DFT results

Li2Ca3Zn2As4 in P-3m1, #164
functional: r2SCAN+rVV10
formation energy: -1.01 eV per atom

CaSiN2 in I-42d, gap: HSE06, wavelength: 589, thickness: 500
functional: an independent-particle absorption spectrum (r2SCAN, shifted to HSE06's gap)
calculated blueshift of the optical absorption onset from the electronic band gap: 0.18 eV
polarization anisotropy of the absorption onset: 0.02 eV
α(589 nm): 0.00 per μm
theoretical maximum solar cell efficiency for a film 500 nm thick: 0.0 %
Abbe number Vd: 34.4